compound & space group & functional & γ_surf [J/m2] \\
\hline
TiSn2O4(1 0 0) surface & P42/mbc & r²SCAN+U & 0.3 \\